| formula | space group | system | method | result |
|---|---|---|---|---|
| Zn3Hg2S4Te | Imm2 | (001)-plane biaxial strain: +1.6% | DFT (r2SCAN) | strain energy 2.359 meV atom⁻¹; mean in-plane stress σ_∥ (positive = tensile) 1.021 GPa |
| YGaN2 | R-3m | - | DFT-PBEsol | calculated bandgap energy 1.44 eV |